First-principles data

Calculations on rhombohedral Cr<sub>4</sub>Tl<sub>3</sub>O<sub>12</sub> (No. 146) with r2SCAN+U (remark: the magnetic order is undecided) yield a largest site-resolved magnetic moment of 2.42 μB, a μ<sub>0M</sub> of 0.11 T and an energy gain of the FM state over the most stable alternative spin configuration of 0.0 meV per magnetic atom.
Calculations on LaAl3B (I4mm) with PBE yield a volumetric mass density of 4.36 g cm⁻³, a signed distance to the hull of all other phases (positive above) of 213 meV per atom, a cohesive energy of 4.38 eV atom⁻¹ and a DOS at E<sub>F</sub> of 0.52 per eV per atom.
Calculations on triclinic VPdF<sub>7</sub> (No. 2) with r2SCAN+U yield a computed bandgap energy of 0.7 eV.
Calculations on tetragonal BaGe<sub>2</sub>As<sub>2</sub> (No. 105) with r²SCAN yield a volumetric mass density of 5.34 g cm⁻³, a signed distance to the hull of all other phases (positive above) of -29 meV per atom and a cohesive energy of 3.73 eV atom⁻¹. In experiments on it, the density is 5.37 g/cm³ (single crystal, measured density).
With r2SCAN+rVV10, we obtain for triclinic Ir<sub>2</sub>Ti<sub>2</sub>Ca<sub>3</sub>O<sub>12</sub> (No. 1) a net magnetic moment μ of 0.2 μB/atom.
With DD-RSH-CAM with spin-orbit coupling, we obtain for orthorhombic Al<sub>3</sub>AsP<sub>2</sub> (No. 36) a computed excess of the smallest direct bandgap over the fundamental bandgap at the DD-RSH-CAM level of 0.32 eV.
With r2SCAN+rVV10, we obtain for orthorhombic ThMnTe<sub>3</sub> (No. 63) a volumetric mass density of 7.54 g cm⁻³, a signed distance to the hull of all other phases (positive above) of -24 meV per atom and a cohesive energy of 4.58 eV atom⁻¹.
Calculations on AgBaF6 (C2/m) with r²SCAN yield a largest site-resolved magnetic moment of 0.38 μB, a μ<sub>0M</sub> of 0.00 T and an energy gain of the FM state over the most stable alternative spin configuration of -9 meV per magnetic atom.
Calculations on V2O5 (P-3m1) (no spin) with r²SCAN yield a computed bandgap energy of 2.2 eV. In the lab, V2O5 (Pmmn) shows a band gap of 2.3 eV.
With HSEsol, we obtain for monoclinic NaCs<sub>2</sub>P<sub>7</sub> (No. 8) a ΔH<sub>f</sub> of -0.4 eV atom⁻¹.
With r²SCAN, we obtain for LiTi2O4 (Imm2) a net magnetic moment μ of 0.0 μB/atom.
Calculations on TlCr(SO4)2 (P-3m1) with r²SCAN yield a net magnetic moment μ of 0.0 μB/atom.